| crystal | case | functional | remark | result |
|---|---|---|---|---|
| gaseous MoMeF5 | name: pentafluoro(methyl)molybdenum | ωB97M-V without VV10//ωB97X-D3(BJ) | - | dipole moment 2.42 D |
| gaseous SiH2ClOC(CH3)(CHC(CH3)(O)) | - | ωB97X-D3(BJ) | - | dipole moment 7.00 D |
| free pair of neutral cobalt and osmium atoms | lowest electronic state found, positive if the Os end is positive | scalar-relativistic r²SCAN | - | dipole moment at a separation of 0.35 Å -2.25 D; dipole moment at a separation of 0.4 Å -0.41 D; dipole moment at a separation of 0.45 Å 0.99 D; dipole moment at a separation of 0.5 Å 2.03 D; dipole moment at a separation of 0.6 Å 4.43 D; dipole moment at a separation of 0.7 Å 0.43 D |
| free pair of neutral lithium and germanium atoms | lowest electronic state found, positive if the Ge end is positive | scalar-relativistic r²SCAN | - | dipole moment at a separation of 0.07 Å -0.84 D; dipole moment at a separation of 0.1 Å -0.65 D; dipole moment at a separation of 0.125 Å -0.49 D; dipole moment at a separation of 0.15 Å -0.44 D; dipole moment at a separation of 0.2 Å -0.56 D; dipole moment at a separation of 0.25 Å -0.76 D |
| gaseous ZnCl(hfac) | name: chloro(hexafluoroacetylacetonato)zinc | ωB97M-V without VV10//ωB97X-D3(BJ) | - | dipole moment 2.72 D |
| gaseous Ir(CH3)(chd) | chd: 1,3-cyclohexadiene | ωB97X-D3(BJ) | - | dipole moment 1.82 D |
| an isolated pair of neutral Ru and In atoms | lowest electronic state found, positive if the In end is positive | scalar-relativistic r²SCAN | - | dipole moment at a separation of 0.35 Å -0.11 D; dipole moment at a separation of 0.4 Å -2.08 D; dipole moment at a separation of 0.45 Å -2.78 D; dipole moment at a separation of 0.5 Å -3.17 D; dipole moment at a separation of 0.6 Å -1.43 D; dipole moment at a separation of 0.7 Å -1.22 D |
| free pair of neutral indium and lutetium atoms | lowest electronic state found, positive if the Lu end is positive | scalar-relativistic r²SCAN | - | dipole moment at a separation of 0.4 Å -0.97 D; dipole moment at a separation of 0.45 Å 0.43 D; dipole moment at a separation of 0.5 Å 1.86 D; dipole moment at a separation of 0.6 Å -0.76 D; dipole moment at a separation of 0.7 Å 5.07 D; dipole moment at a separation of 0.8 Å 4.45 D |
| gaseous Si(CH2tBu)(OMe)3 | - | PBE0-D3(BJ) | - | dipole moment 1.05 D; highest occupied molecular orbital (HOMO) energy -7.78 eV; computed HOMO-LUMO energy gap 7.56 eV; ZPE 732.3 kJ mol⁻¹; absolute entropy at 298 K (standard state) 556 J/(mol K); calculated harmonic wavenumber of the strongest IR absorption band 1147 1/cm |
| an isolated pair of neutral Ge and Hg atoms | lowest electronic state found, positive if the Hg end is positive | scalar-relativistic r²SCAN | - | dipole moment at a separation of 0.8 Å -1.51 D; dipole moment at a separation of 0.9 Å -0.33 D; dipole moment at a separation of 1 Å -0.95 D; dipole moment at a separation of 1.1 Å -1.02 D; dipole moment at a separation of 1.2 Å -0.41 D; dipole moment at a separation of 1.3 Å 0.04 D |
| gaseous Co(CH3)(CO)2 | - | ωB97X-D3(BJ) | - | dipole moment 2.02 D |
| free pair of neutral copper and gallium atoms | lowest electronic state found, positive if the Ga end is positive | scalar-relativistic r²SCAN | - | dipole moment at a separation of 1.2 Å 0.47 D; dipole moment at a separation of 1.3 Å 0.32 D; dipole moment at a separation of 1.4 Å 0.46 D; dipole moment at a separation of 1.5 Å 0.28 D; dipole moment at a separation of 1.6 Å 0.15 D; dipole moment at a separation of 1.8 Å 0.07 D |
| gaseous RuH(OSiF(OSiH3)2)(C2H5)Cp(CO) | - | ωB97X-D3(BJ) | a species has a lower, rearranged form | dipole moment 6.20 D |
| gaseous RuHCl3 | - | ωB97X-D3(BJ) | a ground state's spin is unsure | dipole moment 0.09 D |
| gaseous Pd(CO)2 | - | PBE0-D3(BJ) | - | dipole moment 0.56 D; highest occupied molecular orbital (HOMO) energy -6.80 eV; computed HOMO-LUMO energy gap 4.64 eV; ZPE 38.3 kJ mol⁻¹; absolute entropy at 298 K (standard state) 323 J/(mol K); calculated harmonic wavenumber of the strongest IR absorption band 2147 1/cm |
| gaseous ZrF4(PH3) | - | PBE0-D3(BJ) | - | dipole moment 4.13 D; highest occupied molecular orbital (HOMO) energy -9.17 eV; computed HOMO-LUMO energy gap 8.18 eV; ZPE 90.3 kJ mol⁻¹; absolute entropy at 298 K (standard state) 410 J/(mol K); calculated harmonic wavenumber of the strongest IR absorption band 657 1/cm |